DFT results

(101) face of alpha-cristobalite SiO2 with 2.4 O-bound trimethylsilyl groups and 2.4 OH groups per square nanometre, surface O atom (bonded to H and Si, and to In of the adsorbate; 3.4 Å below the adsorbate-free surface's top heavy atom) beside intact adsorbed InMe3, coverage 0.61 per nm² | r²SCAN on r²SCAN+rVV10 geometries (remark: one of several forms of this termination) | Bader charge of O (ground state): -1.48 e | Bader charge of O (with the core hole, counting its charge): -1.02 e
α-Al2O3, C-O pair (C(Al)–O(i)), charge -1 | r²SCAN | Bader charge of O (one atom 3.3 Å from the defect's centre): -1.67 e | Bader charge of O (one atom 4.2 Å from the defect's centre): -1.66 e | Bader charge of O (one atom 4.6 Å from the defect's centre): -1.66 e